{"compound": "Ag5HgO6Sb", "space_group": "P-31c, trigonal", "system": "neutral missing silver atom (v_Ag) (3-fold site), 26 atoms per supercell", "method": "DFT-r2SCAN", "average outward displacement of the defect's nearest neighbors [angstrom]": -0.003, "maximum displacement of a host atom from its unrelaxed position [angstrom]": 0.316}
{"compound": "BrCl2CsCu", "space_group": "Cmcm, orthorhombic", "method": "DFT-PBEsol", "unit-cell parameter a [angstrom]": 7.229, "unit-cell edge length b [angstrom]": 12.42, "lattice parameter c [angstrom]": 6.004, "density ρ [g/cm3]": 4.278, "mean distance to the closest neighbouring atom [angstrom]": 2.665, "shortest interatomic distance d_min [angstrom]": 2.382}